bare Mo(110) surface, band of the umbrella of CH3 bonded to C (the higher in wavenumber of 2 such; 2 modes per cell) at the reacting site after the step Ru(dmbd)(CO)3 → Ru(dmbd)(CO)2* + CO* (dmbd = 2,3-dimethylbutadiene), cell covering 1.1 square nanometres / r2SCAN+rVV10 (remark: such values missed their lab check in r2SCAN+rVV10; the product may have lower forms) / mean harmonic wavenumber weighted by IR intensity 1395 cm⁻¹
hexagonal La2O3 (space group P-3m1, no. 164), pair made of Al on the La site and Ge on the La site, charge -1, C1 but nearly Cs symmetry, local vibrational mode: the 3rd highest of 4, mainly a stretch of O-Al / RPBE at r2SCAN's lattice (remark: its lab check passed, but had no case like this) / harmonic vibrational frequency 632 cm⁻¹
bare W(110) surface, band of the skeletal bend at C bonded to two C, N and two W (mixed with the skeletal bend at W bonded to N and 10 W; the 2nd highest in wavenumber of 3 such; one mode per cell) at the reacting site after the step aniline → NHPh* + H* (aniline dissociates at a bond to H), cell covering 1.1 square nanometres / DFT (PBEsol) (remark: such values missed their lab check in r2SCAN+rVV10; the product may have lower forms) / harmonic frequency 445 cm⁻¹
α-cristobalite SiO2(101) with 4.9 single silanols per nm², band of the Si-O stretch of OH bonded to Si (mixed with the motion of the slab's own bonds; bend of OH bonded to Si; the higher in wavenumber of 2 such; 5 modes per cell) at the reacting site before the step Sn-O-H* + HfCl4 → Sn-O-HfCl3* + HCl (earlier: SnCl4 binds at O-H and loses Cl as HCl, then H2O replaces the grafted group's Cl with OH, releasing HCl (three times)), 1.6 nm² cell / rev-vdW-DF2 (remark: such values missed their lab check in r2SCAN+rVV10) / mean harmonic wavenumber weighted by IR intensity 943 cm⁻¹